orthorhombic Mg₂AlO₅B (Pbam) | DFT (r2SCAN) | slope of Eg versus pressure: 48.5 meV/GPa | calculated band gap volume deformation potential: -8.77 eV | calculated aV (lowest direct gap): -8.68 eV | bulk modulus under hydrostatic loading: 181 GPa
monoclinic SnCs₂S₃ (C2/m) | r²SCAN+rVV10 | slope of Eg versus pressure: 62.5 meV/GPa | calculated band gap volume deformation potential: -1.05 eV | calculated aV (lowest direct gap): -1.05 eV | bulk modulus under hydrostatic loading: 16.7 GPa
triclinic C₉H₁₀N₄O₄ (P1̄) | r²SCAN+rVV10 | slope of Eg versus pressure: -69.7 meV/GPa | calculated band gap volume deformation potential: 0.89 eV | calculated aV (lowest direct gap): 0.88 eV | bulk modulus under hydrostatic loading: 12.8 GPa
triclinic Re₂SeS₃ (P1̄) | r²SCAN+rVV10 | slope of Eg versus pressure: -59.5 meV/GPa | calculated band gap volume deformation potential: 2.16 eV | bulk modulus under hydrostatic loading: 36.3 GPa